[DFT-r2SCAN] MoNi9Zn2 [P4/mmm]: bulk modulus = 211 GPa
[DFT-r2SCAN] Zn3Mn9O16 [P-4m2]: bulk modulus = 153 GPa
[the study of a defect (r²SCAN, against HSE06's band edges)] tetragonal Be₂GeSiN₄ [I4̄], rhodium replacing germanium (Rh_Ge): defect's formation energy in mid-gap, under the growth that favours it = 5.78 eV
[DFT-r2SCAN] PuFeAl4 [Pmma]: shear modulus = 72 GPa, Young's modulus = 171 GPa
[DFT-r2SCAN] EuIn2 [P63/mmc], (10-12) surface: adsorption energy of whole N2 in r2SCAN = -0.31 eV
[DFT-r2SCAN] orthorhombic Sc₃Al₂B₂ [Cmmm]: elongation of the equilibrium shape = 1.02, flatness of the equilibrium shape = 1.18, share of the equilibrium shape on its main form of face = 25 %, mean surface energy of the equilibrium shape = 1.80 J/m², formation energy of a 5 nm particle = -0.419 eV per atom, sphericity of the equilibrium shape = 0.94
[DFT-r2SCAN] hexagonal pentaniobium trisilicide, single cobalt impurity atom: heat of solution of Co = 0.48 eV, heat of solution of Co at saturation = 0.92 eV, change of volume by one atom of Co = -1.7 Å³
[DFT-r2SCAN] Hf2ZnB2 [P-6m2]: formation energy = -0.64 eV per atom